Calculated properties

[r²SCAN] MgAg₂Sn₂ [P3̄m1]: net magnetic moment = 0.00 μB/atom
[r²SCAN+U] Cu4Co5O9 [Cm] (remark: the magnetic order is undecided): net magnetic moment = 0.06 μB/atom